gaseous NbCl3(NHMe), name: trichloro(methylamido)niobium
functional: ωB97M-V//ωB97X-D3(BJ)
remark: not checked against measurements
AIE: 7.31 eV

gas-phase reaction ZrCp2Me2 + HF → ZrCpMe2F + CpH
functional: transition-state theory on CCSD(T)//PBE0-D3(BJ)
remark: not checked against measurements; the barrier from the reactants' complex may be much higher
lg(k′/s⁻¹) at 200 °C and 100 Pa coreactant partial pressure, pseudo-first-order: -5.7
lg(k′/s⁻¹) at 300 °C and 100 Pa coreactant partial pressure, pseudo-first-order: -4.2
lg(k′/s⁻¹) at 400 °C and 100 Pa coreactant partial pressure, pseudo-first-order: -3.1

ScAl₃ [Pm3̄m, cubic], self-supporting film (orientation (100), thickness 3.06 nm), conduction along [011] at 300 K, 15 layers of atoms, each face ending in aluminum
functional: r²SCAN
remark: not checked against measurements
Sharvin conductance per unit width with EF shifted by -0.2 eV: 21.1 G₀/nm
Sharvin conductance per unit width with EF shifted by -0.1 eV: 20.5 G₀/nm
Sharvin conductance per unit width with EF shifted by +0.1 eV: 19.6 G₀/nm
Sharvin conductance per unit width with EF shifted by +0.2 eV: 18.9 G₀/nm

corundum-type Ga₂O₃, B_Ga center, neutral, B relaxed off-center, directionally averaged
functional: HSE06 (partly with r2SCAN force constants) + T-matrix and Boltzmann transport
remark: the same calculation in r2SCAN missed its lab check; the change in the bonds probably reaches beyond the atoms calculated
lattice contribution to the thermal conductivity at room temperature with 1 × 10¹⁷ defects per cm³: 14.7 W/m·K
lattice component of the thermal conductivity at room temperature with 1 × 10¹⁸ defects per cm³: 14.7 W/m·K
phononic thermal conductivity at room temperature with 1 × 10¹⁹ defects per cubic centimetre: 14.4 W/m·K
phonon thermal conductivity at room temperature and a defect density of 1 × 10²⁰ cm⁻³: 12.4 W/m·K
κ_lat(300 K) at a defect concentration of 1×10²¹ cm⁻³: 7.29 W/m·K

one Zn atom on defect-free freestanding single-layer 1T-HfSe₂
functional: HSE06+rVV10 on r2SCAN+rVV10 geometries
remark: not checked against measurements; may not be converged
energy barrier for passing through the monolayer from the landing site: 2.82 eV

lone Cu adatom on the Sn-alloyed Ru(0001) surface, with Sn in 25% of top-layer sites
functional: RPBE
remark: not checked against measurements; the added element's arrangement is assumed
hopping diffusion barrier E_hop along the lowest-barrier direction: 0.515 eV

gaseous AuF2⁻, singlet, anion of: gold difluoride
functional: ωB97X-D3(BJ)
Au Hirshfeld charge: -0.03 e
Hirshfeld charge on each F atom: -0.48 e

near-interface Ga dangling bond backed by three As, HfO₂ on GaAs(110), 1.0 Å into the GaAs from interface 1, the upper (110) face of GaAs against HfO2, total charge 0, reaction: Ga• + H2 → Ga-H + H
functional: HSE06 + transition-state theory with a kT/h prefactor
remark: one path at one site in one model; the H2 is bound to the site; the released atom ends up bonded, not free; an end point may not be fully relaxed; the products have a lower arrangement; not checked against measurements
base-10 logarithm of the reverse rate constant (s⁻¹) including zero-point energy at 125 °C: 8.3
base-10 logarithm of the reverse rate constant (s⁻¹) including zero-point energy at 400 °C: 10.4

wurtzite AlN with Sc on 50% of the cation sites, (0001) film at -2% biaxial strain, one quasi-random Al24Sc24N48 cell, single domain
functional: r²SCAN
remark: not checked against measurements
C11: 293 GPa
C12: 160 GPa
C13: 139 GPa
C33: 175 GPa
C44: 93 GPa

an extra Ag atom in amorphous SiO2, charge 0, mean over cells' lowest sites
functional: DD-PBE0 on r2SCAN geometries
remark: not checked against measurements; a learned potential made the glass
E_sol (ref. free Ag atom): 0.12 eV

splitting of the Si–Cl bond in Si(SiH₃)₃–Cl (a cluster mimicking Si after halogen-based etching) on reaction with H₃PO₄ under aqueous conditions, extra explicit waters: 3, etchant: 1 M, mechanism: associative
functional: r2SCAN-D4/SMD//B3LYP-D4
remark: this method missed its lab check
free energy of the pre-reaction complex with respect to the isolated reactants at 25 °C: 30.0 kJ/mol
free energy of the Si–O bond-forming transition state TS1 relative to the isolated reactants at 25 °C: 32.2 kJ/mol
free energy of the adduct intermediate relative to the isolated reactants at 25 °C: 21.0 kJ/mol
product-complex free energy at 25 °C, referenced to the free reactants: 10.7 kJ/mol

amorphous MoO₃ surface bearing 4.1 OH groups per square nanometer, a model of the native oxide on Mo metal, reaction O-H* + MoCl5 → O-MoCl4* + HCl (with that O pulled off the surface), 1.46 nm² surface unit cell
functional: r2SCAN+rVV10
remark: not checked against measurements; one patch of a glass that a learned potential made; other bonds change too
reaction energy from the separated reactants to the separated products: -0.78 eV

Al(CH₃)(a) → Al(a) + CH₃(a) on the (110) face of IrAl exposing both Al and Ir
functional: harmonic transition-state theory on r2SCAN+rVV10//rev-vdW-DF2
remark: the same calculation in rev-vdW-DF2 missed its lab check on barriers; the barrier may be too low, as DFT didn't follow the whole path
log10 kf(200 °C) in s⁻¹: -7.7
log10 kf(300 °C) in s⁻¹: -4.2
log10 kf(400 °C) in s⁻¹: -1.7
log10(k_rev/s⁻¹) at 300 °C, per site at unit coverages: 4.6

substitutional Ir at the Ti site 1.0 Å below the Si-terminated C54-TiSi₂(111) surface, indices refer to a cell with a < b < c
functional: r2SCAN+rVV10 on rescaled rev-vdW-DF2 geometries
remark: the same calculation in rev-vdW-DF2 missed its lab check on pure metals; the clean surface is partly reconstructed
formation energy of substitutional Ir on the Ti site (referenced to the elemental solids): -0.13 eV
energy of the impurity at this site relative to the same kind of site 4.7 Å deep (negative means more stable here): -1.16 eV

ZrN [Fm-3m], Pt migration by the interstitial mechanism
functional: r²SCAN
remark: not checked against measurements
Em (3D): 1.92 eV
transition-state solution energy of Pt, highest saddle, vs. elemental bulk Pt: 10.01 eV
true interstitial energy above the ground-state configuration on a host lattice site: 1.41 eV
diffusion barrier between interstitial sites, excluding paths that rest on a host atom's site: 0.51 eV

α-Al2O3 [R-3c], interstitial Rh, net spin 2 μB at charge +1 and 1 μB at charge 0
functional: HSE06
remark: the carrier changes its orbital on the way; from an extrapolated curve; such barriers missed their lab check, and real ones can be far lower
classical thermal barrier for hole capture from the 1D configuration-coordinate model, starting charge state 0: 2.47 eV

Zr(0001) substrate with a pseudomorphic Ta coating
functional: RPBE
remark: the same calculation in r2SCAN+rVV10 missed its lab check on wetting; the slab's magnetism may be an artefact; a layer relaxed to another structure in this method
energy per film atom to move the first monolayer from on top of the substrate to just below its top layer: -0.48 eV

gas-phase EI fragmentation pathway OsOF₂ + e⁻ → OsOF + F⁺ + 2e⁻
functional: r2SCAN-D4//ωB97X-D3(BJ)
remark: not checked against measurements
thermochemical onset at 0 K: 22.70 eV

aqueous C3H6NO2⁻, singlet; ligand, in any protonation state: β-alaninate
functional: ωB97M-V/SMD//B3LYP-D4 with no outer waters
IAO charge on the most negative donor atom: -0.79 e
most positive IAO partial charge among the hydrogen atoms: 0.297 e

the reaction Ni(CH3CH(CH2)NC(CH3)NCH(CH3)CH3)* → Ni* + CH3CH(CH2)NC(CH3)NCH(CH3)CH3* on Al/Ni-terminated NiAl(110)
functional: r2SCAN+rVV10//rev-vdW-DF2
remark: this method puts whole depositions too far uphill
reaction energy with each species adsorbed separately: 0.34 eV

the reaction Mo(PF3)4* → Mo(PF3)3* + PF3* on Si-terminated tetragonal MoSi2(112)
functional: optB88-vdW//rev-vdW-DF2
remark: the same calculation in rev-vdW-DF2 missed its lab check; the surface itself rearranges
activation barrier relative to the adsorbed reactant: 0.31 eV

gaseous InH2(NEt2)⁺, doublet, cation of: (diethylamido)dihydridoindium
functional: ωB97X-D3(BJ)
In Hirshfeld charge: 0.64 e
Hirshfeld charge q per single-atom H ligand on the central In: -0.08 e
q_Hirshfeld(NEt2): 0.52 e
Hirshfeld ρs(In): 0.02
Hirshfeld atomic spin population of each lone hydrogen atom on the central indium: 0.01
Hirshfeld spin population ρs(NEt₂): 0.97

HfO₂ [Pca2₁, orthorhombic], N_O–F_O complex, energetically preferred configuration in each charge state
functional: HSE06
remark: the supercell may bias an open shell's anisotropy; not checked against measurements
lowest diagonal component of the elastic dipole tensor in its principal axes, for charge state +1 and a Fermi level at the valence band edge (positive if it swells the crystal): 0.5 eV
intermediate principal value of the force dipole tensor (elastic dipole, positive for dilation of the crystal) in the +1 charge state, EF at the valence band top: 3.8 eV
most positive principal value of the elastic dipole tensor for charge state +1, Fermi level pinned at the VBM (positive for an expansive defect): 6.4 eV

amorphous SiOCN with 11% H (modelled as Si40O40N18C10H14), reaction Si-O + NH3 → Si-NH2 + H-O of one molecule with one Si-O bond, at one 1.68 Å bond picked for a low transition state, with the attacked Si bonded to 2 O, 1 N and 1 C, and the leaving O to 2 Si at an angle of 153° to the bond
functional: PBE0-D3(BJ) on r2SCAN+rVV10 geometries
remark: the same calculation in r2SCAN+rVV10 missed its lab check on reaction energies; the glass is a bond-switching model
E(product) − E(empty glass) − E(free molecule): -0.44 eV